DFT results

Task: estimate the HSE06 on r²SCAN geometries result for an O atom (bonded to 2 Ga and 1 Zn; 2.50 Å from the defect) at interstitial H (charge -1; as H on metal; nearest metals Ga at 1.5 Å, Ga at 2.5 Å, Ga at 2.6 Å, Zn at 3.2 Å and Ga at 3.4 Å) in low-density amorphous structure of InGaZnO$_{4}$ at 5.53 grams per cubic centimetre (remark: such values missed their lab check; a learned potential made the glass; usually not the lowest form at this charge; includes a lasting rearrangement of the glass).
Answer: ¹⁷O QCC (C_Q) 5.74 MHz